First-principles data

Within PBEsol, Mn2IrPt (space group No. 12) (remark: not the ground state) is found to have a shortest interatomic distance of 2.561 angstrom. Rh3Te4 (space group No. 12) was studied in PBEsol, where its shortest interatomic distance equals 2.622 angstrom.